Relaxed structures from a DFT study of interstitial H near the interface of HfO2/SiO2 on Si(001)

They can include metastable forms and reference structures, such as a clean host or a free molecule. Learned potentials proposed many of the starting structures, and made any amorphous part.

A periodic cell (H5Hf33O130Si122, charge +1), relaxed in HSE06:
290
Lattice="10.8885 0 0 0 10.8885 0 1.0762 -0.3654 37.9438" pbc="T T T"
O 2.875 2.708 0.124
O 8.331 8.093 0.193
Si 4.041 3.841 0.311
Si 9.466 9.252 0.274
Si 1.62 1.715 0.445
Si 2.009 7.057 0.429
Si 4.111 9.382 0.437
Si 7.204 6.967 0.508
Si 7.505 1.788 0.585
Si 9.176 3.562 0.627
Si 2.841 0.042 1.64
Si 0.24 8.148 1.572
Si 8.485 0.006 1.715
Si 5.679 2.774 1.675
Si 3.033 5.448 1.737
Si 8.309 5.378 1.806
Si 5.64 8.189 1.754
Si 0.111 2.755 1.855
Si 4.277 1.374 2.995
Si 9.784 6.785 3.01
Si 1.534 9.53 3.018
Si 1.56 4.149 3.082
Si 4.351 6.796 3.137
Si 7.039 9.566 3.055
Si 9.789 1.284 3.19
Si 6.93 4.102 3.17
Si 5.638 0.021 4.391
Si 2.931 2.734 4.385
Si 8.356 2.699 4.436
Si 0.216 5.484 4.447
Si 2.918 8.182 4.391
Si 8.406 8.161 4.375
Si 5.649 5.462 4.544
Si 0.258 10.834 4.502
Si 1.609 1.369 5.793
Si 6.989 1.36 5.782
Si 4.253 4.077 5.806
Si 9.736 4.083 5.775
Si 1.573 6.84 5.784
Si 7.062 6.833 5.809
Si 4.291 9.537 5.765
Si 9.738 9.493 5.798
Si 8.367 -0.006 7.112
Si 0.217 2.725 7.131
Si 5.642 2.725 7.135
Si 2.913 5.469 7.134
Si 5.666 8.188 7.137
Si 2.956 0.013 7.157
Si 8.398 5.444 7.16
Si 0.21 8.155 7.161
Si 4.319 1.376 8.518
Si 9.72 1.358 8.472
Si 1.565 4.112 8.487
Si 7.002 4.079 8.492
Si 4.297 6.806 8.488
Si 9.749 6.803 8.531
Si 1.574 9.525 8.493
Si 7.032 9.545 8.499
Si 11.061 -0.025 9.82
Si 8.35 2.704 9.843
Si 2.959 2.782 9.827
Si 2.955 8.179 9.849
Si 5.699 0.022 9.861
Si 5.652 5.443 9.851
Si 11.103 5.441 9.877
Si 8.372 8.175 9.868
Si 1.566 1.377 11.059
Si 9.687 4.083 11.183
Si 1.589 6.82 11.207
Si 6.991 6.815 11.208
Si 4.359 9.534 11.188
Si 7.031 1.357 11.277
Si 4.32 4.103 11.261
Si 9.71 9.535 11.255
Si 2.973 0.086 12.387
Si 11.064 2.652 12.414
Si 5.68 2.728 12.643
Si 2.971 5.516 12.59
Si 8.344 5.463 12.557
Si 5.686 8.18 12.617
Si 11.114 8.173 12.564
Si 8.334 -0.042 12.682
Si 1.532 4.041 13.686
Si 1.675 9.607 13.728
Si 4.284 1.311 13.915
Si 9.789 1.323 13.909
Si 9.734 6.817 13.915
Si 7.018 4.124 14.005
Si 4.26 6.919 14.033
Si 7.007 9.478 14.137
Si 2.625 2.518 15.042
Si 10.938 5.179 15.044
Si 0.566 0.187 15.141
Si 8.73 2.97 15.161
Si 3.287 8.774 15.199
Si 5.1 10.397 15.216
Si 5.861 5.767 15.292
Si 8.244 7.848 15.445
O 1.57 1.395 15.582
O 9.844 4.084 15.648
O 7.066 6.767 15.748
H 0.835 5.8 16.133
O 3.045 3.34 16.38
O 8.173 2.202 16.493
O 11.211 10.254 16.544
H 5.375 -0.064 16.618
O 5.129 5.402 16.702
O 2.502 8.66 16.669
O 8.912 8.105 16.936
Si 1.295 9.369 17.509
Si 2.584 3.398 17.925
O 6.469 3.542 17.898
Si 7.863 2.727 17.986
O 10.04 5.933 17.978
O 1.067 3.998 18.063
Si 5.312 4.647 18.104
Si 9.797 7.522 18.172
O 11.233 8.261 18.204
O 2.663 1.916 18.541
O 9.218 3.496 18.476
O 3.822 4.217 18.61
Si 10.499 4.511 18.618
O 1.97 10.27 18.675
O 7.479 1.51 18.954
O 5.939 5.57 19.283
Si 2.061 0.776 19.488
O 9.031 7.761 19.616
O 11.447 1.281 19.868
O 6.668 10.091 19.967
Si 7.535 0.562 20.239
O 10.709 4.746 20.196
O 9.124 0.265 20.456
O 2.925 0.617 20.842
Si 6.368 5.195 20.795
Si 10.394 1.044 21.038
O 7.811 4.555 21.101
Si 9.198 7.998 21.21
Hf 5.995 8.805 21.272
O 5.266 4.171 21.435
O 6.352 6.666 21.5
O 7.065 1.228 21.627
O 10.342 8.967 21.625
O 3.242 5.785 21.668
Hf 9.712 4.48 21.801
O 10.033 2.426 21.889
O 4.152 8.254 21.903
O 7.841 8.555 22.022
O 9.321 6.588 22.066
O 1.554 7.733 22.147
O 2.831 3.178 22.168
Si 3.875 4.391 22.186
O 11.065 0.304 22.32
Si 3.011 7.211 22.37
O 5.428 10.263 22.567
Hf 3.117 1.063 22.746
O 11.268 4.823 23.145
Hf 0.697 9.262 23.119
Hf 7.57 6.639 23.302
O 2.598 9.99 23.279
Hf 6.57 0.864 23.506
O 4.873 1.942 23.563
O 1.583 1.847 23.728
O 3.835 4.616 23.845
O 6.462 5.017 23.829
Hf 10.432 1.569 23.925
O 8.846 4.879 23.945
O 8.399 2 24.002
O 3.336 7.226 24.046
O 5.876 7.613 24.048
Hf 4.445 9.206 24.109
Hf 1.837 3.855 24.166
Hf 10.413 6.052 24.714
O 11.45 7.853 24.655
O 10.634 10.642 24.728
O 8.711 7.449 24.775
O 6.212 10.169 24.889
Hf 7.497 3.622 25.009
Hf 5.039 5.933 24.98
O 3.705 0.35 25.086
O 10.992 3.085 25.254
O 6.561 1.692 25.521
O 1.361 5.506 25.452
Hf 4.524 2.204 25.693
O 2.703 3.037 25.899
O 5.579 4.025 25.944
Hf 2.14 7.344 25.99
O 3.698 8.789 26.019
O 6.685 6.289 26.339
O 3.739 6.038 26.497
O 8.612 9.778 26.517
O 9.777 6.014 26.601
Hf 6.833 -0.227 26.736
Hf 8.296 7.588 26.768
Hf 10.528 10.452 26.775
O 1.454 0.795 26.869
O 7.978 3.765 26.913
O 1.271 9.14 26.871
Hf 3.021 10.489 26.902
O 9.929 1.477 27.049
Hf 0.924 2.732 27.135
O 4.678 0.933 27.36
O 6.5 8.849 27.561
Hf 6.504 4.93 27.89
O 9.968 7.936 28.031
O 1.927 6.911 28.057
O 7.25 1.151 28.184
O 10.378 3.926 28.212
O 2.22 3.803 28.338
Hf 8.862 2.512 28.375
Hf 3.373 5.484 28.438
O 4.89 3.703 28.484
O 8.019 6.176 28.55
Hf 9.952 5.875 28.739
O 5.194 6.417 28.837
O 2.764 9.716 28.874
O 10.612 10.337 28.87
Hf 0.824 8.523 28.969
Hf 5.585 1.895 29.192
O 0.917 1.867 29.381
O 7.285 3.473 29.413
Hf 5.754 8.35 29.374
O 5.383 10.487 29.656
O 3.724 1.512 29.916
O 11.066 6.948 30.125
Hf 2.345 2.958 30.188
O 9.26 1.887 30.27
O 2.893 5.163 30.37
O 7.352 8.22 30.381
Hf 3.588 10.373 30.518
Hf 10.87 0.489 30.584
O 9.537 4.666 30.793
O 4.402 8.484 30.906
O 0.9 9.37 30.889
O 5.841 2.511 31.253
Hf 7.922 3.253 31.391
O 1.937 0.861 31.626
O 1.079 3.727 31.647
Si 7.691 8.416 31.942
Si 10.592 4.51 31.993
O 3.509 3.428 32.074
O 7.053 4.928 32.097
Hf 11.133 7.888 32.136
O 9.148 7.844 32.2
O 9.854 0.091 32.276
Hf 2.536 5.251 32.316
O 2.402 7.256 32.306
O 7.442 9.957 32.332
Si 4.827 2.628 32.522
O 7.811 1.723 32.631
O 11.288 5.822 32.636
O 3.239 9.868 32.712
O 6.479 7.598 32.764
Si 8.39 0.258 32.931
O 4.24 1.167 32.927
Hf 4.099 7.997 32.944
Si 2.746 0.496 33.005
O 4.706 5.964 32.95
O 9.808 3.595 33.107
Si 6.365 5.943 33.106
O 5.407 3.341 33.874
O 11.148 8.745 33.925
O 1.942 0.786 34.339
O 2.518 5.191 34.51
O 7.166 5.853 34.52
O 8.23 0.08 34.552
Si 9.97 3.44 34.766
O 3.441 7.651 34.823
H 2.872 4.397 34.953
O 11.506 2.89 35.117
O 9.245 7.459 35.247
O 8.774 2.506 35.266
O 3.413 2.686 35.335
O 9.611 4.912 35.307
Si 5.103 2.811 35.4
Si 10.725 8.154 35.355
O 6.167 1.575 35.525
Si 1.931 1.936 35.481
Si 8.461 6.063 35.496
Si 2.466 6.57 35.506
Si 7.788 1.246 35.575
O 11.819 6.986 35.647
O 5.421 3.811 36.638
O 10.816 9.197 36.615
O 1.903 1.226 36.921
O 2.847 5.933 36.931
O 7.841 6.005 36.988
O 8.124 0.798 37.074
H 10.711 3.617 37.232
H 5.82 9.583 37.159
O 4.095 7.887 37.908

A periodic cell (H5Hf33O130Si122, charge -1), relaxed in HSE06:
290
Lattice="10.8885 0 0 0 10.8885 0 1.0762 -0.3654 37.9438" pbc="T T T"
O 2.848 2.69 0.186
Si 4.026 3.815 0.281
O 8.308 8.086 0.258
Si 9.46 9.229 0.283
Si 1.584 1.692 0.411
Si 1.98 7.001 0.366
Si 4.085 9.344 0.405
Si 7.189 6.941 0.505
Si 7.513 1.768 0.568
Si 9.174 3.546 0.626
Si 2.817 0.012 1.609
Si 5.668 2.744 1.649
Si 0.237 8.107 1.555
Si 8.477 -0.013 1.719
Si 3.018 5.425 1.712
Si 5.616 8.164 1.743
Si 8.295 5.353 1.808
Si 0.096 2.723 1.857
Si 4.262 1.341 2.968
Si 9.775 6.76 3.002
Si 1.522 9.497 3
Si 7.022 9.541 3.043
Si 1.554 4.123 3.065
Si 4.329 6.768 3.123
Si 9.774 1.261 3.197
Si 6.913 4.067 3.159
Si 5.619 -0.004 4.378
Si 2.921 2.705 4.368
Si 8.34 2.675 4.437
Si 0.207 5.454 4.436
Si 8.393 8.136 4.365
Si 2.904 8.156 4.382
Si 5.632 5.435 4.53
Si 0.249 10.803 4.492
Si 1.599 1.342 5.782
Si 6.97 1.332 5.776
Si 4.239 4.049 5.796
Si 9.724 4.06 5.77
Si 1.558 6.814 5.776
Si 7.047 6.805 5.798
Si 4.277 9.512 5.757
Si 9.724 9.467 5.791
Si 8.352 -0.032 7.106
Si 0.206 2.698 7.124
Si 5.627 2.701 7.13
Si 2.9 5.442 7.127
Si 5.653 8.162 7.13
Si 2.944 -0.011 7.151
Si 8.384 5.421 7.155
Si 11.084 8.129 7.156
Si 9.707 1.333 8.467
Si 4.305 1.352 8.516
Si 1.552 4.087 8.483
Si 6.99 4.055 8.488
Si 4.285 6.781 8.482
Si 9.735 6.779 8.53
Si 1.561 9.501 8.489
Si 7.018 9.519 8.496
Si 11.048 -0.048 9.817
Si 8.339 2.681 9.841
Si 2.946 2.759 9.827
Si 5.64 5.419 9.849
Si 2.943 8.155 9.846
Si 5.686 -0.001 9.859
Si 11.09 5.416 9.876
Si 8.359 8.15 9.868
Si 1.552 1.354 11.061
Si 9.674 4.059 11.185
Si 1.578 6.797 11.206
Si 6.978 6.79 11.211
Si 4.346 9.512 11.188
Si 7.018 1.335 11.277
Si 4.308 4.082 11.261
Si 9.698 9.512 11.254
Si 2.96 0.065 12.39
Si 11.052 2.63 12.42
Si 5.669 2.707 12.645
Si 8.329 5.438 12.563
Si 2.96 5.496 12.593
Si 5.673 8.158 12.62
Si 11.103 8.151 12.564
Si 8.323 -0.063 12.682
Si 1.522 4.021 13.69
Si 1.662 9.585 13.732
Si 4.27 1.293 13.918
Si 9.775 1.301 13.915
Si 9.723 6.795 13.915
Si 7.003 4.1 14.017
Si 4.248 6.9 14.04
Si 6.998 9.455 14.139
Si 10.926 5.159 15.049
Si 0.552 0.165 15.147
Si 2.615 2.504 15.053
Si 8.714 2.944 15.177
Si 3.275 8.76 15.207
Si 5.091 10.379 15.216
Si 5.847 5.748 15.306
Si 8.24 7.827 15.453
O 1.557 1.376 15.575
O 9.831 4.062 15.638
O 7.059 6.747 15.743
H 0.823 5.78 16.136
O 3.028 3.321 16.391
O 8.171 2.175 16.509
O 11.204 10.239 16.549
H 5.37 -0.082 16.616
O 5.113 5.399 16.713
O 2.496 8.658 16.676
O 8.912 8.085 16.933
Si 1.29 9.364 17.529
Si 2.576 3.382 17.946
O 6.471 3.545 17.866
Si 7.856 2.717 18.004
O 10.036 5.921 17.98
O 1.061 3.992 18.07
Si 5.313 4.641 18.12
Si 9.79 7.508 18.187
O 11.23 8.244 18.2
O 9.218 3.485 18.469
O 2.654 1.899 18.552
O 3.822 4.201 18.611
Si 10.494 4.503 18.647
O 1.963 10.269 18.684
O 7.445 1.515 18.972
O 5.945 5.559 19.287
Si 2.058 0.768 19.526
O 9.02 7.766 19.613
O 11.443 1.272 19.886
O 6.656 10.089 19.981
O 10.704 4.744 20.212
Si 7.523 0.557 20.262
O 9.12 0.279 20.437
Si 6.384 5.204 20.812
O 2.928 0.608 20.864
Si 10.382 1.048 21.06
O 7.821 4.54 21.078
Si 9.198 8.008 21.215
Hf 5.987 8.82 21.323
O 5.27 4.189 21.44
O 6.387 6.683 21.49
O 7.068 1.219 21.649
O 10.366 8.962 21.591
O 3.237 5.783 21.665
Hf 9.709 4.483 21.841
O 4.136 8.245 21.802
O 10.031 2.435 21.892
O 7.861 8.583 22.037
O 9.31 6.593 22.052
O 1.551 7.727 22.147
O 2.855 3.169 22.174
Si 3.879 4.399 22.201
O 11.03 0.297 22.337
Si 3.016 7.222 22.355
O 5.394 10.288 22.592
Hf 3.143 1.059 22.789
O 11.277 4.825 23.148
Hf 0.694 9.256 23.13
Hf 7.585 6.673 23.332
O 2.591 9.978 23.276
Hf 6.578 0.87 23.548
O 4.892 1.965 23.58
O 1.584 1.839 23.718
O 3.834 4.64 23.848
O 6.473 5.048 23.812
O 8.856 4.893 23.938
Hf 10.436 1.569 23.967
O 8.405 2.011 23.999
O 3.361 7.26 24.025
O 5.88 7.653 24.018
Hf 1.842 3.853 24.188
Hf 4.433 9.238 24.155
Hf 10.424 6.053 24.746
O 11.46 7.85 24.657
O 10.637 10.632 24.725
O 8.732 7.463 24.788
O 6.221 10.18 24.908
Hf 7.488 3.636 25.014
Hf 5.045 5.952 24.985
O 3.713 0.348 25.06
O 11.01 3.093 25.261
O 6.575 1.707 25.528
O 1.384 5.511 25.451
Hf 4.538 2.211 25.722
O 2.718 3.03 25.893
O 5.577 4.034 25.908
Hf 2.158 7.342 26.017
O 3.711 8.801 26.039
O 6.7 6.289 26.317
O 3.761 6.059 26.496
O 8.608 9.786 26.523
O 9.799 6.021 26.615
Hf 6.82 -0.241 26.783
O 1.463 0.798 26.845
Hf 8.303 7.6 26.802
Hf 10.525 10.459 26.791
O 7.981 3.782 26.9
O 1.279 9.145 26.869
Hf 3.014 10.489 26.939
O 9.926 1.488 27.022
Hf 0.944 2.735 27.19
O 4.693 0.909 27.341
O 6.517 8.828 27.576
Hf 6.511 4.945 27.904
O 9.966 7.949 28.038
O 1.956 6.934 28.055
O 7.265 1.165 28.174
O 10.38 3.944 28.203
O 2.248 3.819 28.323
Hf 8.87 2.525 28.372
O 4.918 3.695 28.449
Hf 3.385 5.498 28.495
O 8.028 6.191 28.543
Hf 9.963 5.881 28.78
O 5.229 6.42 28.848
O 10.617 10.363 28.839
O 2.781 9.736 28.888
Hf 0.825 8.538 28.979
Hf 5.596 1.894 29.21
O 0.92 1.909 29.319
O 7.303 3.494 29.406
Hf 5.793 8.357 29.439
O 5.427 10.512 29.629
O 3.729 1.533 29.89
O 11.11 6.947 30.102
Hf 2.354 3.005 30.226
O 9.263 1.893 30.253
O 2.913 5.144 30.366
O 7.437 8.229 30.357
Hf 3.635 10.386 30.547
Hf 10.896 0.523 30.571
O 9.55 4.678 30.777
O 11.746 9.412 30.851
O 4.485 8.544 30.959
O 5.871 2.468 31.24
Hf 7.941 3.249 31.404
O 1.882 0.966 31.576
O 1.082 3.752 31.655
Si 7.802 8.406 31.926
O 3.551 3.448 32.035
Si 10.607 4.545 31.989
O 7.059 4.891 32.111
O 9.259 7.848 32.169
Hf 11.266 7.912 32.171
O 9.947 0.18 32.303
O 2.404 7.288 32.289
O 7.58 9.961 32.272
Si 4.814 2.581 32.487
Hf 2.58 5.31 32.459
O 7.846 1.723 32.644
O 11.256 5.859 32.637
O 3.001 9.847 32.577
O 6.622 7.563 32.727
O 4.185 1.106 32.792
Si 8.462 0.266 32.923
Si 2.667 0.484 32.948
O 4.763 6.023 33.003
O 9.807 3.62 33.099
Si 6.405 5.957 33.1
Hf 4.192 8.109 33.128
O 5.419 3.244 33.848
O 11.178 8.732 33.98
H 5.118 9.485 33.983
O 1.89 0.794 34.295
O 2.413 5.159 34.423
O 8.306 0.071 34.545
O 7.197 5.817 34.526
Si 9.999 3.442 34.75
O 3.364 7.575 34.868
O 11.51 2.88 35.132
O 8.808 2.505 35.276
O 9.634 4.9 35.333
O 9.241 7.456 35.285
Si 1.951 1.933 35.447
O 3.492 2.479 35.362
Si 5.113 2.744 35.375
Si 2.403 6.408 35.44
Si 10.743 8.112 35.384
O 6.228 1.556 35.548
Si 8.479 6.045 35.492
Si 7.836 1.23 35.554
O 11.785 6.936 35.752
O 5.418 3.755 36.63
O 10.801 9.181 36.646
O 1.859 1.229 36.913
O 2.814 5.84 36.923
O 7.852 5.975 36.995
O 8.18 0.768 37.062
H 5.808 9.548 37.142
H 10.736 3.611 37.248
O 4.077 7.84 37.911

A periodic cell (H5Hf33O130Si122, charge -1), relaxed in HSE06:
290
Lattice="10.8885 0 0 0 10.8885 0 1.0762 -0.3654 37.9438" pbc="T T T"
O 2.919 2.687 0.211
Si 4.088 3.82 0.285
Si 2.094 7.018 0.338
O 8.43 8.166 0.279
Si 9.588 9.306 0.327
Si 4.187 9.373 0.43
Si 1.674 1.668 0.458
Si 7.339 6.982 0.485
Si 7.593 1.789 0.6
Si 9.276 3.543 0.661
Si 0.346 8.118 1.552
Si 2.92 0.019 1.655
Si 5.746 2.771 1.663
Si 3.098 5.44 1.714
Si 5.725 8.165 1.729
Si 8.562 0.019 1.76
Si 8.404 5.377 1.81
Si 0.188 2.719 1.893
Si 4.356 1.364 2.995
Si 9.877 6.78 3.01
Si 1.615 9.497 3.021
Si 1.641 4.138 3.079
Si 4.422 6.78 3.117
Si 7.106 9.549 3.053
Si 9.857 1.278 3.239
Si 7.003 4.098 3.159
Si 5.704 0.004 4.393
Si 3.003 2.72 4.385
Si 0.291 5.466 4.449
Si 8.479 8.146 4.372
Si 2.998 8.161 4.394
Si 8.416 2.7 4.452
Si 5.715 5.45 4.535
Si 0.332 10.803 4.51
Si 7.049 1.347 5.787
Si 1.675 1.353 5.793
Si 4.32 4.065 5.806
Si 9.8 4.079 5.784
Si 1.643 6.823 5.787
Si 7.126 6.82 5.805
Si 4.356 9.524 5.771
Si 9.801 9.474 5.806
Si 8.427 -0.021 7.116
Si 0.276 2.706 7.133
Si 5.698 2.71 7.14
Si 2.975 5.45 7.139
Si 5.728 8.171 7.14
Si 3.015 -0.002 7.162
Si 8.454 5.433 7.166
Si 0.271 8.134 7.165
Si 9.775 1.344 8.478
Si 4.371 1.363 8.524
Si 1.619 4.096 8.491
Si 7.056 4.065 8.496
Si 4.354 6.793 8.493
Si 9.802 6.79 8.539
Si 1.627 9.511 8.498
Si 7.087 9.531 8.504
Si 11.11 -0.042 9.828
Si 8.399 2.688 9.848
Si 3.006 2.765 9.836
Si 5.747 0.007 9.864
Si 5.701 5.425 9.859
Si 11.15 5.42 9.881
Si 3.004 8.162 9.854
Si 8.421 8.159 9.875
Si 1.609 1.363 11.071
Si 9.73 4.067 11.19
Si 1.633 6.803 11.21
Si 7.036 6.8 11.216
Si 4.401 9.523 11.192
Si 7.073 1.342 11.283
Si 4.364 4.088 11.27
Si 9.755 9.519 11.263
Si 3.014 0.071 12.399
Si 11.099 2.635 12.425
Si 8.381 5.443 12.567
Si 3.008 5.499 12.598
Si 5.721 8.165 12.62
Si 11.153 8.15 12.571
Si 8.37 -0.06 12.687
Si 5.719 2.71 12.653
Si 1.564 4.027 13.696
Si 1.708 9.589 13.733
Si 4.317 1.3 13.932
Si 9.816 1.309 13.918
Si 9.767 6.798 13.924
Si 7.047 4.11 14.018
Si 4.289 6.913 14.037
Si 7.036 9.462 14.14
Si 0.588 0.164 15.142
Si 2.648 2.503 15.057
Si 10.966 5.16 15.06
Si 8.75 2.948 15.181
Si 3.311 8.765 15.217
Si 5.133 10.382 15.228
Si 5.878 5.755 15.3
Si 8.269 7.832 15.447
O 1.598 1.367 15.575
O 9.872 4.06 15.648
O 7.091 6.748 15.748
H 0.863 5.778 16.148
O 3.034 3.324 16.4
O 8.185 2.179 16.505
O 11.227 10.231 16.538
H 5.419 -0.084 16.628
O 5.117 5.408 16.695
O 2.522 8.656 16.681
O 8.935 8.104 16.925
Si 1.307 9.36 17.527
O 6.463 3.55 17.842
Si 7.846 2.722 17.995
Si 2.569 3.387 17.95
O 10.037 5.926 17.968
O 1.054 3.995 18.076
Si 5.305 4.646 18.101
Si 9.799 7.514 18.181
O 11.244 8.242 18.2
O 9.203 3.494 18.469
O 2.643 1.909 18.565
O 3.817 4.213 18.604
Si 10.483 4.509 18.643
O 1.968 10.272 18.681
O 7.419 1.525 18.963
O 5.934 5.563 19.27
Si 2.041 0.77 19.527
O 9.01 7.767 19.596
O 11.417 1.262 19.872
O 6.614 10.096 19.963
Si 7.488 0.559 20.249
O 10.678 4.753 20.209
O 9.086 0.277 20.417
Si 6.34 5.205 20.802
O 2.899 0.61 20.871
Si 10.347 1.046 21.041
O 7.774 4.54 21.077
Si 9.157 8.007 21.201
Hf 5.939 8.827 21.304
O 5.218 4.194 21.42
O 6.333 6.685 21.478
O 7.034 1.213 21.64
O 3.186 5.789 21.646
O 10.315 8.968 21.588
Hf 9.665 4.484 21.827
O 4.087 8.251 21.787
O 9.987 2.434 21.869
O 9.262 6.592 22.036
O 7.813 8.581 22.01
O 1.501 7.734 22.13
O 2.805 3.175 22.164
Si 3.828 4.405 22.184
O 10.988 0.298 22.323
Si 2.966 7.228 22.337
O 5.355 10.287 22.581
Hf 3.091 1.067 22.795
O 11.223 4.834 23.137
Hf 11.532 9.258 23.12
Hf 7.532 6.67 23.311
O 2.541 9.978 23.265
Hf 6.529 0.874 23.538
O 4.849 1.973 23.57
O 1.522 1.851 23.7
O 3.781 4.649 23.831
O 6.418 5.05 23.8
Hf 10.379 1.571 23.945
O 8.801 4.896 23.925
O 8.35 2.02 23.985
O 3.307 7.265 24.007
O 5.829 7.657 24.002
Hf 4.38 9.239 24.137
Hf 1.79 3.86 24.172
O 11.403 7.847 24.641
Hf 10.365 6.053 24.737
O 10.574 10.638 24.713
O 8.679 7.471 24.763
O 6.15 10.19 24.908
O 3.647 0.366 25.033
Hf 7.439 3.642 25.008
Hf 4.989 5.96 24.967
O 10.943 3.098 25.243
O 1.32 5.511 25.447
O 6.526 1.711 25.524
Hf 4.484 2.218 25.711
O 2.663 3.026 25.858
O 5.524 4.043 25.895
Hf 2.093 7.348 26.007
O 3.647 8.809 26.022
O 6.641 6.298 26.297
O 3.692 6.065 26.474
O 8.537 9.812 26.496
O 9.721 6.021 26.605
Hf 6.749 -0.217 26.781
O 1.384 0.806 26.811
Hf 8.237 7.621 26.768
O 1.207 9.15 26.848
Hf 10.454 10.467 26.781
O 7.928 3.792 26.897
Hf 2.935 10.498 26.908
O 9.855 1.498 27.034
Hf 0.862 2.735 27.166
O 4.632 0.901 27.321
O 6.487 8.828 27.57
Hf 6.447 4.944 27.881
O 1.874 6.93 28.045
O 9.896 7.968 27.999
O 7.195 1.187 28.171
O 10.316 3.96 28.226
O 2.203 3.767 28.268
Hf 8.811 2.531 28.4
O 4.854 3.691 28.414
Hf 3.304 5.473 28.462
O 7.935 6.242 28.54
Hf 9.869 5.9 28.761
O 5.154 6.395 28.815
O 10.542 10.357 28.836
O 2.671 9.774 28.853
Hf 11.637 8.54 28.976
Hf 5.521 1.91 29.2
O 0.834 1.884 29.31
O 7.233 3.523 29.404
Hf 5.767 8.304 29.404
O 5.38 10.509 29.612
O 3.652 1.538 29.864
O 10.958 6.977 30.102
Hf 2.243 3.003 30.206
O 9.187 1.883 30.261
O 2.713 5.111 30.288
O 7.29 8.201 30.523
Hf 3.582 10.399 30.482
Hf 10.816 0.505 30.57
O 9.412 4.66 30.85
O 4.345 8.493 30.779
O 11.667 9.401 30.856
O 5.776 2.507 31.221
Hf 7.817 3.283 31.421
O 1.832 0.895 31.608
O 0.946 3.724 31.615
O 3.414 3.403 32.02
Si 10.508 4.537 32.033
Si 7.627 8.395 32.093
O 9.774 0.063 32.225
O 6.953 4.857 32.244
Hf 11.102 7.945 32.2
O 2.216 7.35 32.281
O 9.108 7.912 32.341
Hf 2.485 5.308 32.395
O 4.348 6.009 32.418
Si 4.729 2.622 32.481
O 7.345 9.943 32.478
O 7.769 1.729 32.645
O 11.13 5.886 32.628
O 3.172 9.846 32.557
O 4.176 1.127 32.814
Hf 4.063 7.872 32.828
Si 8.349 0.262 32.944
Si 2.688 0.445 32.944
O 6.468 7.509 32.919
O 9.832 3.618 33.219
Si 6.613 5.887 33.435
O 5.36 3.245 33.842
O 11.278 8.869 33.971
O 1.974 0.665 34.346
O 7.98 5.855 34.317
O 2.424 5.246 34.396
H 5.586 5.672 34.437
O 8.367 0.151 34.579
Si 10.137 3.433 34.836
O 3.679 7.554 34.768
O 11.602 2.748 35.161
O 3.54 2.413 35.409
O 8.867 2.601 35.383
Si 5.141 2.747 35.377
Si 2.643 6.474 35.405
Si 11.026 8.304 35.441
O 6.293 1.594 35.545
Si 2.026 1.815 35.491
O 10.067 4.894 35.522
O 9.611 7.517 35.453
Si 7.907 1.305 35.6
Si 8.939 6.072 35.556
O 1.277 7.24 35.82
O 5.453 3.762 36.629
O 10.985 9.354 36.718
O 3.035 5.854 36.878
O 1.953 1.132 36.966
O 8.088 6.002 36.954
O 8.231 0.798 37.097
H 5.901 9.601 37.172
H 10.887 3.565 37.292
O 4.171 7.886 37.912
